First-principles data

amorphous oxide of Ga and Zn in the atomic ratio 5:1, O atom (bonded to 3 Ga; 3.93 Å from the defect) at interstitial H (charge -1; as H on metal; nearest metals Ga at 1.5 Å, Ga at 2.5 Å, Ga at 2.8 Å, Ga at 2.9 Å and Ga at 2.9 Å) | HSE06 on r²SCAN geometries (remark: such values missed their lab check; a learned potential made the glass; usually not the lowest form at this charge; includes a lasting rearrangement of the glass) | quadrupole coupling C_Q of ¹⁷O 5.51 MHz
initially bare Ge(100), with buckled dimers (p(2×2)), after adsorbing 9.4 I per nm², reaction 1/2 I2(g) → I(surface), 1.28 nm² cell | RPBE//r²SCAN+rVV10 (remark: r2SCAN+rVV10 missed its lab check on metals; a rebuilt layer, which a real surface needn't reach) | mean reaction energy (from zero up to this coverage) -0.65 eV | mean reaction energy (from 7.8 per nm² up to this coverage) -0.25 eV
reconstruction of clean monoclinic HfO2(001) in which 2 F were then put in place of O at 0.9 per nm², recoil ejection of Hf from the surface, outward kick perpendicular to the surface on the Hf atom (5 Hf-O plus 1 Hf-F surface bonds, 1.20 Å below the top atom), 1.06 nm² supercell at 0 K, one trajectory after 18.36 eV recoil | r²SCAN molecular dynamics | gain in potential energy (at 13.32 fs) 1.87 eV | gain in potential energy (at 24.37 fs) 3.73 eV | gain in potential energy (at 38.99 fs) 5.51 eV | gain in potential energy (at 52.48 fs) 7.18 eV | gain in potential energy (at 70.02 fs) 9.39 eV | gain in potential energy (at 89.62 fs) 10.84 eV
rock salt magnesium oxide, strontium on the magnesium site (SrMg), charge state q = 0 | r²SCAN + T-matrix (remark: not checked against measurements) | lowest resonant phonon-scattering frequency (sharp or broad, from the scattering phase shifts) 5.1 THz
4H-silicon carbide, chlorine–fluorine defect pair (Cl_C–F_i), 4H polytype, charge +1, spin 1/2, on the hexagonal site of C, about C1 symmetry, nucleus: C with 4 Si at 1.84 to 1.91 Å, 1.84 Å from the atom with the most spin | r²SCAN on HSE06 geometries (remark: in a test radical the isotropic part was over 25% off the all-electron value) | isotropic ¹³C hyperfine coupling a 28.4 MHz | axial ¹³C hyperfine coupling b (A∥ = a + 2b) 1.24 MHz
Cl-passivated 2×1 Si(100) surface with each dimer atom capped by a single Cl, one impact of a neutral 25 eV Ne atom, vertical incidence, aimed 0.1 Å from the highest Si, line passing 0.75 Å from an Cl at z = +1.9 Å and 0.10 Å from an Si at z = 0 (z up from the top), slab 0 K | r²SCAN molecular dynamics (remark: one trajectory, not a mean) | kinetic energy of the atoms that stay (at the run's end, after 527 fs) 5.16 eV | gain in potential energy (at the run's end, after 527 fs) 11.20 eV | energy carried off by the damping that stands for the surrounding solid (at the run's end, after 527 fs) 7.45 eV
bulk crystalline HfF4 (space group C2/c), etch reaction HfF4(s) + H2O(g) → HfF3(OH)(g) + HF(g) | r²SCAN+rVV10 | overall reaction energy per atom removed 3.22 eV
w-aluminum nitride, magnesium–hydrogen defect pair (Mg_Al–H_i), charge +1, spin 1/2, about Cs symmetry, nucleus: N with 3 Al at 1.91 Å and 1 Mg at 2.23 Å, with the most spin | DFT-HSE06 | isotropic ¹⁴N hyperfine coupling a 15.6 MHz | axial ¹⁴N hyperfine coupling b (A∥ = a + 2b) 29.8 MHz | quadrupole coupling eQVzz/h of ¹⁴N 5.09 MHz | field-gradient asymmetry η 0.02 | net spin on the atom (in its Voronoi cell) 0.631 electrons | net s spin on the atom (in its PAW sphere) 0.014 electrons
isolated slab with 6 metal-atom layers built from bulk ferroelectric Pca21 ZrO2 in the (100) orientation, polarization along c, 1×2 supercell of 51 Å², unpassivated, 1 Ca on Zr sites plus 1 V_O, dopants in the central layers | r²SCAN+rVV10 (remark: not checked against measurements; the doped film is only metastable; the k-mesh can miss a band edge) | ionisation energy (face with the higher vacuum level) 7.58 eV | ionisation energy (face with the lower vacuum level) 7.19 eV | electron affinity (face with the higher vacuum level) 3.93 eV | electron affinity (face with the lower vacuum level) 3.54 eV | calculated band gap (counting any surface states) 3.65 eV
α-cristobalite SiO2(101) with 4.9 single silanols per nm², reaction O-Sn(NMe2)(OH)2* + H2O → O-Sn(OH)3* + HNMe2 (co-reactant's ligand exchange; following O-H* + Sn(NMe2)4 → O-Sn(NMe2)3* + HNMe2 and then O-Sn(NMe2)3* + H2O → O-Sn(NMe2)2(OH)* + HNMe2 and then O-Sn(NMe2)2(OH)* + H2O → O-Sn(NMe2)(OH)2* + HNMe2; the grafted Sn is bonded to one O of the surface), 1.63 nm² cell | HSE06-D3(BJ)//r²SCAN+rVV10 (remark: not checked against measurements) | adsorption energy before reaction (negative if bound) -0.61 eV | reaction energy (from the separated reactants to the separated products) -0.02 eV | reaction energy (from the separated reactants to the adsorbed products, before desorption) -1.23 eV | desorption energy of the gaseous product 1.21 eV
SiCl3F* scission to SiCl2F* + Cl* on Si-terminated ZrSi2 (021) (axis convention c < a < b) | r²SCAN+rVV10//rev-vdW-DF2 (remark: not checked against measurements) | reaction energy (each species adsorbed separately) -1.67 eV
interstitial O near the interface of SiO2 on the polar faces of GaN, 0.2 Å into the GaN from interface 1, the Ga face, (0001), of GaN against SiO2, bonded to 2 Ga + 1 N at charge +2, bonded to 3 Ga at charge -2, Fermi level at the VBM of GaN, against O2 molecules | DFT-HSE06 (remark: one site in one model; not checked against measurements) | formation energy (charge +2) 0.10 eV | formation energy (charge +1) -0.29 eV | formation energy (charge 0) 0.21 eV | formation energy (charge -1) 2.62 eV | formation energy (charge -2) 4.71 eV
molybdenum (Mo) (space group Im-3m, cubic), random substitution of molybdenum by germanium, concentration of 12.0 per 100 host sites, no thermal vibrations, isotropic average | r²SCAN + Kubo-Greenwood on PBEsol geometries | residual resistivity 95.2 μΩ cm | residual resistivity per defect concentration 7.9 μΩ cm per % of sites
CoCp2 adsorbed on bare RuAl(110), coverage 1.00 per nm², intact | rev-vdW-DF2 (remark: partly dissociated, with a bond stretched by over 18%; at best metastable, as a reacted form is lower in r2SCAN+rVV10) | shortest bond from adsorbate Co to surface Al 2.39 Å
Si(001) with an overlayer of Si4O5N2, Si atom (bonded to 2 N at 1.84 to 1.85 Å and 2 Si at 2.35 to 2.54 Å; 1.5 Å from the defect's centre; 1.4 Å into the amorphous Si4O5N2 from the interface) at an N vacancy (charge +1; 1.6 Å into the amorphous Si4O5N2 from the interface) in a stack | HSE06 ΔSCF (remark: atoms' shifts narrowly missed their lab check; one small model of the interface; the frozen core made Si's shifts 12% too large in test molecules; includes this model's interface dipole) | core-level Si 2p binding-energy shift (relative to the mean line inside the Si without the defect) 2.57 eV
Bi-doped diamond (Fd-3m) with [Bi] = 2.8×10²¹ cm⁻³ (1.56 at.% on C sites), periodic dopants in charge state q = 0, undoped lattice parameters from r2SCAN, w/o SOC | LAK on r²SCAN geometries (remark: not checked against measurements; its carriers are neither clearly free nor bound; the conduction band edge is ill-defined) | shift on doping of the lowest level into which the conduction band edge splits -0.270 eV | spectral weight of the lowest level into which the conduction band edge splits 39 % | shift on doping of the second-lowest level into which the conduction band edge splits -0.190 eV | spectral weight of the second-lowest level into which the conduction band edge splits 44 % | shift on doping of the third-lowest level into which the conduction band edge splits 0.321 eV | spectral weight of the third-lowest level into which the conduction band edge splits 7 %
the reaction Ir(C2H4)2(Cp)* → Ir(cyclo[CCHCHCHCH])(C2H4)2* + H* on Ir(211) precovered with 7.7 NH per nm², 1.82 nm² cell | RPBE//rev-vdW-DF2 (remark: any barrier to entering the layer is left out; the top lies below the separated reactants or products) | energy of the transition state relative to the gas-phase reactant 1.34 eV
clean copper (110) surface, ordered monolayer of the amine C18H39N (R-NH2 → RNH2*, R = octadecyl), 1-molecule cell, 3.72 molecules/nm² | rev-vdW-DF2 (remark: this kind of calculation missed its lab check; such tilts were far too large) | tilt of the tails from the surface normal 47 degrees
monoclinic ZrO2 (space group P21/c), N on O's site, on the O site with 3 Zr neighbours at a mean 2.09 Å, net spin 1 μB at charge 0 and 0 μB at charge -1, in a metastable form at charge -1 | DFT-HSE06 (remark: one charge is never the lowest (negative U); such values missed their lab check) | emission width at 0 K (electron capture at charge 0) 0.56 eV
the reaction SiH3Cl* → SiH2Cl* + H* on Si-terminated tetragonal MoSi2(112) precovered with 6.5 Br per nm², 1.24 nm² cell | rev-vdW-DF2 (remark: not checked against measurements; the surface itself rearranges; the layer rearranges into a higher form than its reference, and a lower one may exist; the layer has a lower arrangement that the search missed) | reaction energy (each species adsorbed separately) 0.09 eV
ligand redistribution Ta(CH3)3Cl2(g) + Ga(CH3)3(g) → Ta(CH3)4Cl(g) + Ga(CH3)2Cl(g) | transition-state theory with Eckart tunneling on PBE0-D3(BJ)//ωB97X-D3(BJ) (remark: not checked against measurements; a lower saddle may exist) | log10 of the rate constant in cm³ molecule⁻¹ s⁻¹ (100 °C, high-pressure limit) -18.1 | log10 of the rate constant in cm³ molecule⁻¹ s⁻¹ (200 °C, high-pressure limit) -17.5 | log10 of the rate constant in cm³ molecule⁻¹ s⁻¹ (300 °C, high-pressure limit) -17.0 | log10 of the rate constant in cm³ molecule⁻¹ s⁻¹ (400 °C, high-pressure limit) -16.7
rutile titanium dioxide (space group P4_2/mnm, tetragonal), iridium on the titanium site (IrTi), total magnetic moment 1 μB for q = 0 and 0 μB for q = -1 | HISS (remark: depends on the cell's size; such barriers missed their lab check, and real ones can be far lower) | classical capture barrier from the configuration-coordinate curves (electron capture at charge 0) 0.36 eV | Marcus capture barrier (electron capture at charge 0) 0.33 eV
β-Si3N4(0001) with NH2 and NH coverages of 6.0 and 6.0 nm⁻², band of the antisymmetric deformation of CH3 bonded to N (mixed with the antisymmetric deformation of CH3 bonded to C; 4 modes per cell) at the reacting site after the step N-H* + Mo(NtBu)2(NMe2)2 → N-Mo(NtBu)2(NMe2)* + HNMe2, 1.5 nm² per periodic cell | DFT-PBEsol (remark: such values missed their lab check in r2SCAN+rVV10; the product may have lower forms) | harmonic wavenumber (intensity-weighted mean) 1403 cm-1
sphalerite (zinc sulfide), chromium on the zinc site (CrZn), ground-state structure at each charge state q | DFT-r2SCAN (remark: not checked against measurements) | transition level above valence band (0/-1) 2.12 eV | pressure coefficient of the transition level's height above the valence band (0/-1) -2 meV/GPa | pressure coefficient of the transition level's depth below the conduction band (0/-1) 61 meV/GPa; vs lab value: ZnS (phase not stated): defect level above the valence band = 2.78 eV (for Cr, single acceptor (0/-), optical value)